compound & space group & case & method & remark & result \\
\hline
amorphous InGaO_x (In/Ga = 1/2) & - & O atom (neighbours Ga at 1.85 Å (which has 4 O), Ga at 1.92 Å (4 O), In at 2.11 Å (5 O); 2.26 Å from the defect) at an O vacancy (charge +2; the missing O was bonded to 1 In and 2 Ga; nearest metals Ga at 2.0 Å, Ga at 2.3 Å, In at 2.5 Å, Ga at 2.9 Å and Ga at 3.1 Å) & r2SCAN with half a core hole & such values missed their lab check; a learned potential made the glass & shift of the onset of the O K-edge absorption (relative to the same atom without the defect) 0.32 eV; shift of the centroid of the O K-edge absorption (relative to the same atom without the defect) -0.60 eV \\
vapor-phase SiHCl insertion into a bond of RhH(CO)$_4$ producing Rh(SiH$_2$Cl)(CO)$_4$ & - & - & ωB97X-D3(BJ) & - & activation entropy at 298 K and 1 bar (from separated reactants, singlet path) -160.0 J/(mol K); zero-point contribution to the activation enthalpy (from separated reactants, singlet path) 1.6 kJ/mol \\
ZrB2 & P6/mmm & La migration by the vacancy mechanism, on Zr's site, paired with a vacancy of Zr & r2SCAN meta-GGA & - & Bader charge of La (at the transition state) 1.26 e; magnetic moment of La (at the transition state) 0 μB; relaxation volume (at the transition state) 14.1 Å³; shortest La-B distance (at the transition state) 2.61 Å; shortest La-Zr distance (at the transition state) 3.12 Å \\
P_C + H near the SiO$_2$/4H-SiC interface on the (11$\bar{2}$0) face & - & 4H-SiC side, 2.1 Å from interface no. 1 & HSE06 hybrid DFT & one site in one model & net spin moment (charge state -2) 0.00 μB \\